Calculated properties

Silicon-site zinc (Zn_Si) in beta-Si3N4 (neutral defect with 2 unpaired electrons) was studied in HSE (remark: its small supercell probably lowers the symmetry; the force constants are rough), where its Zn self-force constant along the softest principal axis equals 9.6 eV/Å², its intermediate principal value of the onsite force-constant tensor Φii of the zinc atom equals 14.9 eV/Å² and its Zn self-force constant along the stiffest principal axis equals 21.9 eV/Å².